DFT results

At the DFT-r2SCAN level, monoclinic Cu2Ba3Si4 (No. 12) shows a states at the Fermi level per eV per atom of its element (Ba 5d) of 0.71, a states at the Fermi level per eV per atom of its element (Cu 3d) of 0.20 and a states at the Fermi level per eV per atom of its element (Si 3p) of 0.68.

At the DFT-r2SCAN level, B2 RhTi (No. 221) shows a states at the Fermi level per eV per atom of its element (Ti 3d) of 1.54 and a states at the Fermi level per eV per atom of its element (Rh 4d) of 0.97.

At the DFT-r2SCAN level, rhombohedral Pt8La3Sr (No. 160) shows a states at the Fermi level per eV per atom of its element (Sr 4d) of 0.26, a states at the Fermi level per eV per atom of its element (La 5d) of 0.44, a states at the Fermi level per eV per atom of its element (La 4f) of 0.072 and a states at the Fermi level per eV per atom of its element (Pt 5d) of 0.32.

According to DFT-r2SCAN, Sr3Ag4Au2 (C2/m) has a states at the Fermi level per eV per atom of its element (Sr 4d) of 0.39, a states at the Fermi level per eV per atom of its element (Ag 4d) of 0.026 and a states at the Fermi level per eV per atom of its element (Au 5d) of 0.040.